Computed values

## Sc_Al + V_N complex at the (10-10)-plane 180° domain wall in wurtzite AlN, the zigzag inversion boundary IDB*, charge +1, defect at (0.333, 0.667, 0) and (0.667, 0.333, 0) of the non-polar parent's cell, one defect per 93 Å² of wall, wall moving held flat
r²SCAN on r²SCAN+rVV10 geometries results
remark: not checked against measurements; uncorrected for its images' field, which can attract the wall
energy barrier for the DW to step through the point defect, easy direction of motion: 2.280 eV
E_b (wall step through the defect, harder direction): 2.378 eV
largest overall uphill energy for the domain wall to get past the defect, easier of the two directions: 3.364 eV
E_a for domain-wall motion past the defect (overall, hard direction): 3.386 eV

## aluminum substituted on the hafnium site at the 180° domain wall on (110) in ferroelectric Pca2_1 HfO2, with the tetragonal pattern reversed and the polar layers in register, charge -1, defect at (0, 0, 0) of the non-polar parent's cell, one defect per 73 Å² of wall, wall moving with oxygen crossing the cation plane
r²SCAN+rVV10 results
remark: not checked against measurements; depends on the cell's width; a lower path may be missing; uncorrected for its images' field, which can attract the wall
energy barrier for the DW to step through the point defect, easy direction of motion: 0.280 eV
E_b (wall step through the defect, harder direction): 0.448 eV
largest overall uphill energy for the domain wall to get past the defect, easier of the two directions: 0.442 eV
E_a for domain-wall motion past the defect (overall, hard direction): 0.448 eV

## Zr in place of Hf at the 180° domain wall on (100) in polar orthorhombic (Pca21) Hf0.5Zr0.5O2, with the tetragonal pattern reversed and the polar layers in register, cations ordered in planes that alternate along c, charge 0, defect at (0, 0, 0) of the non-polar parent's cell, one defect per 51 Å² of wall, wall moving with oxygen crossing the cation plane
r²SCAN+rVV10 results
remark: not checked against measurements
energy barrier for the DW to step through the point defect, easy direction of motion: 0.061 eV
E_b (wall step through the defect, harder direction): 0.082 eV
largest overall uphill energy for the domain wall to get past the defect, easier of the two directions: 0.146 eV
E_a for domain-wall motion past the defect (overall, hard direction): 0.152 eV
clean-wall barrier for an equal wall area: 0.112 eV

## O vacancy at the 180° domain wall on (11-20) in wurtzite ZnO, the armchair inversion boundary, charge +2, one defect per 116 Å² of wall, wall moving held flat
HSE06 on r²SCAN+rVV10 geometries results
remark: not checked against measurements; uncorrected for its images' field, which can attract the wall
energy barrier for the DW to step through the point defect, easy direction of motion: 0.729 eV
E_b (wall step through the defect, harder direction): 0.729 eV
largest overall uphill energy for the domain wall to get past the defect, easier of the two directions: 1.114 eV
E_a for domain-wall motion past the defect (overall, hard direction): 1.117 eV

## F substituting for N at the 180° domain wall on (10-10) in wurtzite GaN, the zigzag inversion boundary IDB*, charge +2, one defect per 99 Å² of wall, wall moving held flat
LDA on r²SCAN+rVV10 geometries results
remark: not checked against measurements; uncorrected for its images' field, which can attract the wall
energy barrier for the DW to step through the point defect, easy direction of motion: 2.791 eV
E_b (wall step through the defect, harder direction): 3.368 eV
largest overall uphill energy for the domain wall to get past the defect, easier of the two directions: 3.833 eV
E_a for domain-wall motion past the defect (overall, hard direction): 3.874 eV

## polar orthorhombic Pca2₁ HfO2 with La on an Hf site paired with a vacant O site at the 180° domain wall on (010), with the tetragonal pattern reversed and the polar layers in register, which is locally Pbca, charge +1, defect at (0, 0, 0) and (0.25, -0.25, 0.25) of the non-polar parent's cell, 3-fold O site, one defect per 53 Å² of wall, wall moving with oxygen crossing the cation plane
HSE06 on r²SCAN+rVV10 geometries results
remark: not checked against measurements; the defect's form is only metastable; uncorrected for its images' field, which can attract the wall
energy barrier for the DW to step through the point defect, easy direction of motion: 0.824 eV
E_b (wall step through the defect, harder direction): 0.993 eV
largest overall uphill energy for the domain wall to get past the defect, easier of the two directions: 1.104 eV
E_a for domain-wall motion past the defect (overall, hard direction): 1.169 eV

## Ga substituting for Al at the 180° domain wall on (21-30) in wurtzite AlN, an IDB* with a kink every 2½ cells, whose step moves those kinks, charge 0, one defect per 82 Å² of wall
PBEsol on r²SCAN+rVV10 geometries results
remark: not checked against measurements
energy barrier for the DW to step through the point defect, easy direction of motion: 0.944 eV
E_b (wall step through the defect, harder direction): 0.945 eV
largest overall uphill energy for the domain wall to get past the defect, easier of the two directions: 1.040 eV
E_a for domain-wall motion past the defect (overall, hard direction): 1.041 eV
clean-wall barrier for an equal wall area: 0.940 eV

## a vacancy of O at the 180° domain wall on (010) in polar orthorhombic (Pca21) HfO2, with the tetragonal pattern reversed and the polar layers in register, which is locally Pbca, charge +2, defect at (0.25, 0.75, 0.25) of the non-polar parent's cell, 3-fold O site, one defect per 53 Å² of wall, wall moving with oxygen staying in its cation tetrahedron
HSE06 on r²SCAN+rVV10 geometries results
remark: not checked against measurements; the top may be too high, as the path runs back on itself; uncorrected for its images' field, which can attract the wall
energy barrier for the DW to step through the point defect, easy direction of motion: 0.549 eV
E_b (wall step through the defect, harder direction): 0.622 eV
largest overall uphill energy for the domain wall to get past the defect, easier of the two directions: 1.982 eV
E_a for domain-wall motion past the defect (overall, hard direction): 1.983 eV

## vacancy of O at the 180° domain wall on (11-20) in R3c LiNbO3, the Y wall, charge +2, defect at (0.25, 0.625, 0.875) of the non-polar parent's rhombohedral cell, one defect per 82 Å² of wall
PBEsol on r²SCAN+rVV10 geometries results
remark: not checked against measurements; uncorrected for its images' field, which can attract the wall
energy barrier for the DW to step through the point defect, easy direction of motion: 0.196 eV
E_b (wall step through the defect, harder direction): 0.206 eV
largest overall uphill energy for the domain wall to get past the defect, easier of the two directions: 0.233 eV
E_a for domain-wall motion past the defect (overall, hard direction): 0.255 eV

## yttrium substituted on the hafnium site at the 180° domain wall on (100) in ferroelectric Pca2_1 HfO2, with the tetragonal pattern reversed and the polar layers in register, charge -1, defect at (0, 0, 0) of the non-polar parent's cell, one defect per 51 Å² of wall, wall moving with oxygen crossing the cation plane
r²SCAN+rVV10 results
remark: not checked against measurements; uncorrected for its images' field, which can attract the wall
energy barrier for the DW to step through the point defect, easy direction of motion: 0.042 eV
E_b (wall step through the defect, harder direction): 0.214 eV
largest overall uphill energy for the domain wall to get past the defect, easier of the two directions: 0.275 eV
E_a for domain-wall motion past the defect (overall, hard direction): 0.287 eV

## Ta substituting for Ga at the 180° domain wall on (21-30) in wurtzite GaN, an IDB* with a kink every 2½ cells, whose step moves those kinks, charge +2, one defect per 87 Å² of wall
PBEsol on r²SCAN+rVV10 geometries results
remark: not checked against measurements; uncorrected for its images' field, which can attract the wall
energy barrier for the DW to step through the point defect, easy direction of motion: 0.652 eV
E_b (wall step through the defect, harder direction): 0.656 eV
largest overall uphill energy for the domain wall to get past the defect, easier of the two directions: 1.294 eV
E_a for domain-wall motion past the defect (overall, hard direction): 1.294 eV

## H in place of N at the 180° domain wall on (11-20) in wurtzite AlN, the armchair inversion boundary, charge +2, one defect per 107 Å² of wall, wall moving held flat
LDA on r²SCAN+rVV10 geometries results
remark: not checked against measurements; uncorrected for its images' field, which can attract the wall
energy barrier for the DW to step through the point defect, easy direction of motion: 1.623 eV
E_b (wall step through the defect, harder direction): 1.623 eV
largest overall uphill energy for the domain wall to get past the defect, easier of the two directions: 2.353 eV
E_a for domain-wall motion past the defect (overall, hard direction): 2.353 eV

## Li substituting for Al at the 180° domain wall on (10-10) in wurtzite AlN, the zigzag inversion boundary IDB*, charge -2, one defect per 93 Å² of wall, wall moving held flat
PBEsol on r²SCAN+rVV10 geometries results
remark: not checked against measurements; the path didn't fully converge; uncorrected for its images' field, which can attract the wall
energy barrier for the DW to step through the point defect, easy direction of motion: 2.173 eV
E_b (wall step through the defect, harder direction): 2.607 eV
largest overall uphill energy for the domain wall to get past the defect, easier of the two directions: 3.140 eV
E_a for domain-wall motion past the defect (overall, hard direction): 3.202 eV

## Mg in place of Zn paired with a vacancy of O at the 180° domain wall on (21-30) in wurtzite ZnO, an IDB* with a kink every 2½ cells, whose step moves those kinks, charge 0, defect at (0.333, 0.667, 0) and (0.333, 0.667, -0.5) of the non-polar parent's cell, one defect per 89 Å² of wall
LDA on r²SCAN+rVV10 geometries results
remark: not checked against measurements
energy barrier for the DW to step through the point defect, easy direction of motion: 0.160 eV
E_b (wall step through the defect, harder direction): 0.431 eV
largest overall uphill energy for the domain wall to get past the defect, easier of the two directions: 0.630 eV
E_a for domain-wall motion past the defect (overall, hard direction): 1.088 eV
clean-wall barrier for an equal wall area: 0.524 eV

## N in place of O at the 180° domain wall on (100) in polar orthorhombic (Pca21) HfO2, with the tetragonal pattern kept and the polar layers in register, charge -1, defect at (0.25, 0.75, 0.25) of the non-polar parent's cell, 3-fold O site, one defect per 51 Å² of wall, wall moving with oxygen staying in its cation tetrahedron
LDA on r²SCAN+rVV10 geometries results
remark: not checked against measurements; the fixed cell favours places midway through a step; depends on the cell's width; uncorrected for its images' field, which can attract the wall
energy barrier for the DW to step through the point defect, easy direction of motion: 0.233 eV
E_b (wall step through the defect, harder direction): 0.389 eV
largest overall uphill energy for the domain wall to get past the defect, easier of the two directions: 0.397 eV
E_a for domain-wall motion past the defect (overall, hard direction): 0.414 eV

## N vacancy at the 180° domain wall on (10-10) in wurtzite AlN, the zigzag inversion boundary IDB*, at -2% biaxial strain across the polar axis, charge +1, one defect per 92 Å² of wall, wall moving held flat
r²SCAN+rVV10 results
remark: not checked against measurements; uncorrected for its images' field, which can attract the wall
energy barrier for the DW to step through the point defect, easy direction of motion: 3.250 eV
E_b (wall step through the defect, harder direction): 3.564 eV
largest overall uphill energy for the domain wall to get past the defect, easier of the two directions: 4.100 eV
E_a for domain-wall motion past the defect (overall, hard direction): 4.112 eV